Calculated properties

Formula; System; Method; Remark; Result
dried amorphous SiO2, with strained, exposed Si and 1.4 free OH per nm²; "surface Si atom (bonded to 3 O, and to N of the adsorbate; 1.3 Å below the adsorbate-free surface's top heavy atom; one of 3 alike) beside reacted Hf(NEtMe)4 (split into C6H16HfN2 (on O and Si) and 2 × C3H8N (on Si)), coverage 0.69 per nm²"; PBEsol ΔSCF on r2SCAN+rVV10 geometries; "its lab check passed, but had no case like this; one small patch, and a learned potential made the glass; the surface is metastable, as it has a lower form; other products may be lower"; "silicon 2p3/2 ionisation energy referred to the adsorbate-free surface's vacuum level after calibration against a single measured line 107.50 eV; Si 2p3/2 chemical shift referenced to the substrate's own Si 2p3/2 line -1.07 eV"
clean CoSi₂(111) surface with Si–Co–Si trilayer termination; "surface Si atom (bonded to 3 Co and 2 Si, and to Sn of the adsorbate; 0.1 Å below the adsorbate-free surface's top heavy atom) beside reacted Sn(NMe2)4 (split into C6H18N3Sn (on Co and Si) and C2H6N (on Si)), at a coverage of 0.91/nm²"; PBEsol ΔSCF on r2SCAN+rVV10 geometries; "its lab check passed, but had no case like this; other products may be lower"; "Si 2p3/2 XPS peak position on a Fermi-referenced binding-energy scale calibrated with one measured line 99.11 eV; Si 2p3/2 chemical shift referenced to the substrate's own Si 2p3/2 line -0.46 eV"
bare NiSi(010), in the setting Pnma, whose b is the shortest axis; Si atom (bonded to 3 C and Cl) of intact adsorbed SiMe3Cl, coverage 0.89 per nm²; RPBE ΔSCF on r2SCAN+rVV10 geometries; "its lab check passed, but had no case like this; the thin slab distorts; the surface is metastable, as it has a lower form; at best metastable, as a reacted form is lower; the hole is probably overscreened in this small cell"; "Si 2p3/2 XPS peak position on a Fermi-referenced binding-energy scale calibrated with one measured line 101.51 eV; Si 2p3/2 chemical shift referenced to the substrate's own Si 2p3/2 line 1.83 eV"
pristine p(2×2)-reconstructed Si(100) with buckled dimers; "surface Si atom (bonded to 3 Si, and to Cl of the adsorbate; 0.3 Å below the adsorbate-free surface's top heavy atom; one of 3 alike) beside reacted InCl3 (split into In (on Si) and 3 × Cl (on Si)), at a coverage of 0.85/nm²"; PBEsol ΔSCF on r2SCAN+rVV10 geometries; "its lab check passed, but had no case like this; other products may be lower"; "silicon 2p3/2 ionisation energy referred to the adsorbate-free surface's vacuum level after calibration against a single measured line 105.18 eV; Si 2p3/2 chemical shift referenced to the substrate's own Si 2p3/2 line 0.84 eV"